Calculated properties

Q: What does r2SCAN+rVV10 give for the (110) surface of MnAuAg (space group I4mm) (4.7 Å film)?
A: The magnetization M is 1.51 μB per atom.

Q: What does r2SCAN give for the Pt₄NiAg (110) surface (space group #123) (5.8 Å thin film)?
A: The magnetization M is 0.30 μB per atom.

Task: estimate the N12 result for the MnRuCoSn (110) surface (space group #216) (4.3 Å thin film).
Answer: magnetization M 0.92 μB per atom

Task: estimate the LDA result for the Sc₂V₂O₇ (010) surface (space group #12) (13.3 Å thin film).
Answer: magnetization M 0.18 μB per atom

Q: What does LDA+U give for the Co₄InO₈ (001) surface (space group #216) (12.2 Å thin film)?
A: The magnetization M is 0.14 μB per atom.

Task: estimate the LDA result for TiPtAg (space group #10).
Answer: magnetization M 0.14 μB per atom

Task: estimate the HISS result for a free-standing 2D crystal of CoSb₂O₃Br₂ (space group #2) (1 ML) (remark: not the ground state).
Answer: magnetization M 0.38 μB per atom

Q: What does PBEsol+SOC give for the CrMn₂Si (110) surface (space group #123) (3.9 Å thin film) (remark: doubtful)?
A: The magnetization M is 0.57 μB per atom.

Q: What does PBEsol give for the RuCrO₄ (100) surface (space group #65) (12.6 Å thin film) (remark: doubtful)?
A: The magnetization M is 0.19 μB per atom.

Task: estimate the HSE06 result for the copper(II) tantalate (100) surface (space group #44) (8.5 Å thin film).
Answer: magnetization M 0.11 μB per atom

Task: estimate the LDA result for vanadium oxymonochloride (space group #59).
Answer: magnetization M 0.67 μB per atom

Task: estimate the PBEsol result for the Ti₃VFe₄ (110) surface (space group #123) (6.1 Å thin film).
Answer: magnetization M 0.12 μB per atom